First-principles data

compound & space group & case & theory & calculated E$_{gap}$ [eV] & measured \\
\hline
Mg$_{2}$ZnO$_{3}$ (010) surface & #12 & 9.1 Å film & HSE06@PBE & 3.1 & - \\
monoclinic Ga$_{2}$O$_{3}$ (100) surface & - & 6.1 Å film & GGA-PBE & 2.0 & bulk Ga2O3 (β, C2/m): optical gap 4.7 eV (single crystal, (100) face, UV transmission) \\